PBEsol ΔSCF on HSE06 geometries gives a Zr atom (bonded to 6 O at 2.09 to 2.44 Å and 1 Cl at 2.45 Å; bonded to the added Cl; 1.8 Å into the orthorhombic Hf0.5Zr0.5O2 from the interface) at an O vacancy with added Cl (charge -1; 0.6 Å into the orthorhombic Hf0.5Zr0.5O2 from the interface) in a stack of orthorhombic Hf0.5Zr0.5O2(100) on amorphous SiO2 (remark: atoms' shifts narrowly missed their lab check; one small model of the interface; the alloy is an ordered stand-in) a core-level Zr 3d binding-energy shift (relative to the mean line inside the orthorhombic Hf0.5Zr0.5O2 without the defect) of -2.01 eV, an initial-state part of the Zr 3d shift (relative to the mean line inside the orthorhombic Hf0.5Zr0.5O2 without the defect) of -1.31 eV and a final-state (screening) part of the Zr 3d shift (relative to the mean line inside the orthorhombic Hf0.5Zr0.5O2 without the defect) of -0.70 eV. r2SCAN ΔSCF gives Ga_{Al}–Zr_{Al} in alpha-Al2O3 (charge -1, atom: Zr with 6 O at 2.05 to 2.18 Å and 1 Ga at 2.52 Å, part of the defect) (remark: such values missed their lab check, which had only other elements) a core-level Zr 3d binding-energy shift (relative to Zr on Al's site at charge +1) of -3.38 eV, an initial-state part of the Zr 3d shift (relative to Zr on Al's site at charge +1) of -2.84 eV and a final-state (screening) part of the Zr 3d shift (relative to Zr on Al's site at charge +1) of -0.54 eV. PBEsol ΔSCF on HSE06 geometries gives a Zr atom (bonded to 5 O at 2.00 to 2.37 Å and 1 H at 2.28 Å; bonded to the added H; 4.8 Å into the amorphous Hf0.5Zr0.5O2 from the SiO2/Hf0.5Zr0.5O2 interface nearest the channel's upper face) at interstitial H (charge -1; 4.4 Å into the amorphous Hf0.5Zr0.5O2 from the SiO2/Hf0.5Zr0.5O2 interface nearest the channel's lower face) in a stack of Hf0.5Zr0.5O2/SiO2/Si(001) (remark: atoms' shifts narrowly missed their lab check; one small model of the interface; includes a wider rearrangement of the stack; a final state kept from drawing electrons into an empty level) a core-level Zr 3d binding-energy shift (relative to the mean line inside the amorphous Hf0.5Zr0.5O2 without the defect) of -0.13 eV, an initial-state part of the Zr 3d shift (relative to the mean line inside the amorphous Hf0.5Zr0.5O2 without the defect) of -0.05 eV and a final-state (screening) part of the Zr 3d shift (relative to the mean line inside the amorphous Hf0.5Zr0.5O2 without the defect) of -0.08 eV. HSE06 ΔSCF on r2SCAN geometries predicts that La_{Hf}–Y_{Hf} in ordered Hf0.5Zr0.5O2 in Pc (polar orthorhombic phase, Hf and Zr in alternate (001) planes, charge 0, atom: Zr with 7 O at 2.04 to 2.51 Å, 3.7 Å from the defect) (remark: such values missed their lab check, which had only other elements) has a core-level Zr 3d binding-energy shift (relative to the perfect crystal) of 0.33 eV. r2SCAN ΔSCF predicts that Zr_{Sc}–V_{Sc} in C-type Sc2O3 (charge -2, on the Sc site with 6 O at 2.12 Å and the Sc site with 6 O at 2.08 to 2.16 Å, atom: Zr with 6 O at 1.98 to 2.21 Å, part of the defect) (remark: such values missed their lab check, which had only other elements) has a core-level Zr 3d binding-energy shift (relative to Zr on Sc's site at charge +1) of -0.96 eV, an initial-state part of the Zr 3d shift (relative to Zr on Sc's site at charge +1) of -0.95 eV and a final-state (screening) part of the Zr 3d shift (relative to Zr on Sc's site at charge +1) of -0.01 eV. HSE06 ΔSCF predicts that a Zr atom (bonded to 5 O at 2.03 to 2.14 Å; 2.1 Å from the defect's centre; 0.9 Å into the amorphous ZrO2 from the interface) at an O vacancy (charge 0; 1.9 Å into the amorphous ZrO2 from the interface) in a stack of amorphous ZrO2 on amorphous Al2O3 (remark: atoms' shifts narrowly missed their lab check; one small model of the interface) has a core-level Zr 3d binding-energy shift (relative to the same atom without the defect) of -1.24 eV. PBEsol ΔSCF on r2SCAN geometries predicts that Zr on La's site next to interstitial O in hexagonal La2O3 in P-3m1 (charge +1, on the O site with 6 La at 2.73 Å, atom: Zr with 6 O at 2.08 to 2.27 Å, part of the defect) (remark: such values missed their lab check, which had only other elements) has a core-level Zr 3d binding-energy shift (relative to Zr on La's site at charge +1) of -0.04 eV. HSE06 ΔSCF on r2SCAN geometries predicts that Cl_{O}–La_{Zr} in m-ZrO2 (charge 0, on the O site with 3 Zr at 2.05 to 2.16 Å, atom: Zr with 6 O at 2.05 to 2.30 Å and 1 Cl at 2.46 Å, 2.5 Å from the defect) (remark: such values missed their lab check, which had only other elements) has a core-level Zr 3d binding-energy shift (relative to the perfect crystal) of 0.03 eV. r2SCAN ΔSCF gives Ge_{Al}–Zr_{Al} in w-AlN (charge 0, atom: Zr with 4 N at 2.01 to 2.14 Å, part of the defect) (remark: such values missed their lab check, which had only other elements) a core-level Zr 3d binding-energy shift (relative to Zr on Al's site at charge +1) of -1.00 eV, an initial-state part of the Zr 3d shift (relative to Zr on Al's site at charge +1) of -0.81 eV and a final-state (screening) part of the Zr 3d shift (relative to Zr on Al's site at charge +1) of -0.19 eV. r2SCAN ΔSCF gives Al_{Si}–V_{O} in zircon-type ZrSiO4 (charge +1, atom: Zr with 7 O at 2.02 to 2.28 Å, 2.3 Å from the defect) (remark: such values missed their lab check, which had only other elements) a core-level Zr 3d binding-energy shift (relative to the perfect crystal) of 0.50 eV, an initial-state part of the Zr 3d shift (relative to the perfect crystal) of 0.53 eV and a final-state (screening) part of the Zr 3d shift (relative to the perfect crystal) of -0.03 eV.